Computed values

Ge5C3 [I-42m], same cell size and shape as Si5C3; PBE0; calculated energy gap: 1.59 eV
KHf2N3 [P-3m1]; r²SCAN; crystallographic density Dx: 8.799 g/cm³; nearest-neighbor distance averaged over all atoms: 2.272 Å; cell length a: 3.250 Å; unit cell dimension c: 9.039 Å; mean distance between the potassium site and the 6 closest atoms: 2.850 Å
Lu3AuO6 [P-1], on the lattice of Lu3CuO6; SevenNet-l3i5 (machine-learned potential); minimum optical phonon frequency ω_min at the Γ point (imaginary modes negative): 81.79 cm-1
TiSnSe4 [C2/m], -1.2% isotropic strain within the (100) plane; HSEsol+SOC; near-Fermi-level density of states (DOS, window half-width ≈ 0.2 eV): 0.222 states/eV per atom
Ca3CdO4 [Pmmm], -1.5% isotropic strain within the (001) plane; DD-r2SCANH; calculated lowest direct band-gap energy E_dir: 5.478 eV
KAuSi2 [P4/mmm]; SevenNet-0 (machine-learned potential); minimum optical phonon frequency ω_min at the Γ point (imaginary modes negative): -46.43 cm-1
CsYTe2 [R3m]; r²SCAN (remark: without LO-TO splitting); highest-frequency Γ mode without LO–TO splitting: 179 cm-1
KAgF2 [P6_3/mmc], +1.5% isotropic strain within the (11-20) plane; r2SCAN+D3(BJ); calculated lowest direct band-gap energy E_dir: 2.509 eV
SbSeBr [P3m1]; PET-OMat-S+D3(BJ) (machine-learned potential); maximum zone-centre phonon frequency ω_max of the modelled cell: 213.5 cm-1
MnAlSn [Pnma], (001)-plane biaxial strain: +1.6%, cell clamped out of plane; HSE06; calculated energy gap: 1.72 eV
InGaP2 [P3m1], external pressure of 1.5 GPa; GGA-PBEsol; calculated energy gap: 0.69 eV [experiment: Ga0.5In0.5P (alloy, F-43m) at ambient pressure: band gap 1.9 eV (298 K, direct, disordered, lattice-matched to GaAs, spectroscopic ellipsometry)]
Hf2Pt2ZnHg [C2/m], +0.8% isotropic strain within the (001) plane; GGA-PBEsol; minimum optical phonon frequency ω_min at the Γ point (imaginary modes negative): 52.66 cm-1